Calculated properties

mBEEF predicts that rhombohedral ordered Rb0.75K0.25InBiH in #160 (remark: doubtful: it includes the strain energy of another functional's geometry) has a formation energy of -0.30 eV/atom.

r²SCAN predicts that orthorhombic ordered AlP0.4As0.2Sb0.4 in #44 has a volume of 24.3 Å³/atom.